| compound | symmetry | system | theory | remark | intrinsic resistivity at 300 K [μΩ·cm] | experiment |
|---|---|---|---|---|---|---|
| C3 Ta2 V2 | R3m | on the lattice of Ta2Nb2C3 | GGA-PBEsol | doubtful | 150.5 | - |
| Mo3 Nb1 Ta2 | Amm2 | - | r²SCAN | - | 6.9 | - |
| ordered Zr₀.₅Ti₁.₅CS | P3m1 | - | GGA-PBEsol | - | 15.4 | - |
| Ba1 N3 Ti2 | Immm | on the lattice of CaTi2N3 | r²SCAN | - | 24.7 | - |
| Pd5 Sn1 | R32 | - | GGA-PBEsol | - | 9.0 | - |
| BaLaCu2Sb2 | P-3m1 | - | r²SCAN | doubtful | 123.7 | - |
| ZrNb2C2 | R-3m | on the lattice of TaNb2C2 | GGA-PBEsol | - | 21.5 | - |
| AlB2-type TiB₂ | P6/mmm | - | GGA-PBEsol | - | 6.4 | resistivity = 9 μΩ cm (298 K, probably sintered sample) |
| In1 N1 Ti2 | R3̄m | - | r²SCAN | - | 41.0 | - |
| B1 Ca1 Ir2 P1 | I4mm | - | GGA-PBEsol | - | 29.4 | - |
| Ge1 Sc2 Se1 | R3̄m | - | GGA-PBEsol | - | 23.2 | - |
| Ag1 Hf1 Zn1 Zr1 | P4mm | - | r²SCAN | - | 29.7 | - |
| ordered Ta₀.₅Nb₀.₅Al₂ | F4̄3m | on the lattice of ZrNbAl4 | GGA-PBEsol | - | 42.8 | - |
| Cu1 Hf1 Ti1 | I4mm | - | GGA-PBEsol | - | 28.8 | - |
| Hf2 N3 W2 | Imm2 | - | GGA-PBEsol | - | 50.4 | - |
| Ta1 Ti1 W6 | Cmmm | - | GGA-PBEsol | - | 4.9 | - |
| CsCl-type YAl | - | - | r²SCAN | - | 22.1 | - |
| BaNiCuSi | P63mc | - | GGA-PBEsol | - | 19.7 | - |
| ScB2C2 | I4/mcm | - | r²SCAN | - | 20.4 | - |
| Ca1 Ni1 Sn3 | I4mm | - | GGA-PBEsol | - | 24.3 | - |
| Mg1 Ni1 Y2 | P4/mmm | on the lattice of Y2NiZn | GGA-PBEsol | doubtful | 26.7 | - |
| Al7 Pt1 | Fmmm | - | r²SCAN | - | 10.4 | - |
| C2 Mo1 N4 Zr5 | P6̄m2 | - | GGA-PBEsol | - | 44.9 | - |
| Cu2 Ga2 Mg1 Y1 | P3̄m1 | on the lattice of MgYIr2Ga2 | GGA-PBEsol | - | 20.2 | - |
| Cu2 La1 Ni3 | Cmmm | - | GGA-PBEsol | - | 17.8 | - |
| TiAl2Si | Cmcm | - | r²SCAN | - | 34.0 | - |
| Cu3 Ni1 | I4/mmm | - | r²SCAN | - | 2.3 | Cu0.75Ni0.25 (alloy, Fm-3m): resistivity = 30.6 μΩ cm (polycrystal, 293 K, annealed, nominal composition) |
| C4 Nb1 V1 W2 | Cmm2 | - | r²SCAN | - | 46.0 | - |
| Al3 Cu3 Mo1 Nb1 | P4mm | - | r²SCAN | - | 72.5 | - |
| In2 Ir1 | Fm3̄m | - | GGA-PBEsol | - | 7.7 | - |
| Al9 Mo1 Nb1 Ta1 | Fmm2 | - | r²SCAN | - | 66.1 | - |
| Au5 In1 | P6̄m2 | - | r²SCAN | - | 8.8 | - |